Computed values

At the HSE06, on the structure from r2SCAN, of the electrons alone, at long wavelengths level, wolframite InTaO4 (No. 13) shows a birefringence Δn calculated with HSE06 of 0.074 and a n_HSE06 of 2.061.
According to Boltzmann equation in the hybrid HSE06, with Mg's mass set to 114.8, MgVO3 (No. 63) (temperature: 300, grain: 50, mass of: Mg, mass: 114.8) has a mean relative phonon linewidth at 300 K (BTE, HSE06, one element's mass changed) of 1.89 %, a proportion of lattice thermal conductivity due to interband phonon tunnelling at 300 K (Boltzmann transport, HSE06, modified mass for one element) of 2.19 %, a relative contribution of four-phonon processes to the scattering of heat-carrying modes at 300 K, from the HSE06 Boltzmann transport equation with the atomic mass of one element modified of 11.9 % and a median mean free path for heat conduction at 300 K from the phonon Boltzmann equation with HSE06 and a modified mass for one element of 55.8 nm.
According to r2SCAN+rVV10, the (10-13) surface of wurtsalt ZnZrN2 (P3m1) (remark: may be polar) has a surface energy of 1.9 J m⁻².
According to r2SCAN+rVV10, AgZnCl3 (No. 15) has an average volume per atom of 23 Å3/atom.
According to Boltzmann equation in r2SCAN, with Cd's mass set to 65.4, Cu2CdSiSe2S2 (No. 5) (temperature: 300, mass of: Cd, mass: 65.4) has a share of κ_lat due to interband phonon tunnelling at 300 K (r2SCAN, Boltzmann equation, mass substitution on one element) of 3.15 %, a relative weight of four-phonon processes in the scattering of heat-conducting phonons at 300 K after changing the mass of one atomic species (r2SCAN Boltzmann transport) of 14.4 %, a Λ50 at 300 K (phonon BTE, r2SCAN, mass of one element changed) of 112.8 nm, a lattice thermal conductivity along the a axis at 300 K from the Boltzmann transport equation in r2SCAN with the atomic mass of one element changed of 3.27 W m⁻¹ K⁻¹, a κl,b (300 K, BTE, r2SCAN, mass substitution on one element) of 3.50 W m⁻¹ K⁻¹ and a c-axis lattice thermal conductivity at 300 K from the Boltzmann transport equation in r2SCAN with the atomic mass of one element altered of 3.65 W m⁻¹ K⁻¹.
At the r2SCAN with the coupling to phonons level, WMo5 (No. 65) shows a γ (r2SCAN) of 10.13 mJ/(mol K²).
According to r2SCAN+rVV10, Sn5SbTe4 (0 0 1) (No. 139) has a work function φ of 4.5 eV.
According to r2SCAN+rVV10, CaZn2P2 (P-3m1) has a theoretical lowest direct bandgap of 1.44 eV.